Simulation summary

At the r2SCAN, from the Fermi surface level, orthorhombic GdCo₃Si₂ (#74) shows a mean plasma energy ħω_p of 2.48 eV.
According to r2SCAN, from the Fermi surface, orthorhombic Zr₃B₄ (#71) has a mean plasma energy ħω_p of 4.28 eV.
According to r2SCAN+rVV10, from the Fermi surface, Cu2Sb-type MnAlGe has a mean plasma energy ħω_p of 3.62 eV.
At the r2SCAN, from the Fermi surface level, tetragonal SrAg₂Bi₂ (#129) shows a mean plasma energy ħω_p of 4.15 eV.
According to r2SCAN+rVV10, from the Fermi surface, monoclinic CsPt₂Bi₂ (#12) has a mean plasma energy ħω_p of 3.59 eV.
At the r2SCAN, from the Fermi surface level, orthorhombic AuGeTe (#31) shows a mean plasma energy ħω_p of 3.56 eV.
At the r2SCAN+rVV10, from the Fermi surface level, KTa2Te4 (C2/m) shows a mean plasma energy ħω_p of 1.66 eV.
At the r2SCAN+rVV10, from the Fermi surface level, rhombohedral SnAsTe₃ (#160) shows a mean plasma energy ħω_p of 3.34 eV.
At the r2SCAN+rVV10, from the Fermi surface level, tetragonal ordered Ta₂Se₀.₅S₀.₅ (#99) shows a mean plasma energy ħω_p of 2.67 eV.
According to r2SCAN+rVV10, from the Fermi surface, cubic MgPdZn₂ (#225) has a mean plasma energy ħω_p of 8.59 eV.
At the r2SCAN, from the Fermi surface level, orthorhombic K₃Sr₃Zn (#44) shows a mean plasma energy ħω_p of 2.53 eV.
According to r2SCAN, from the Fermi surface, rhombohedral ordered ScSe₀.₅S₀.₅ (#166) has a mean plasma energy ħω_p of 3.86 eV.